Q: What does HSE06 give for Cs2Zn25Te26 (P-4m2)?
A: The calculated band gap is 1.72 eV.

Task: estimate the r2SCAN result for hexagonal TiMoGe4 (#180).
Answer: volume 15.3 Å³/atom